Computed values

GFN1-xTB (tight binding) gives Si2CGe (No. 156) (+0.8% biaxial strain parallel to (0001)) a cell volume per atom of 16.8 Å³/atom.
PBEsol predicts that La2Bi (No. 139) has a cell volume per atom of 32.7 Å³/atom.